DFT results

compound & symmetry & theory & formation energy per atom [eV atom⁻¹] \\
\hline
Mo3S5Se & P3m1 & rVV10 & -0.90 \\
GaInAg2O4 & P-3m1 & MACE-MPA-0 (machine-learned potential) & -1.24 \\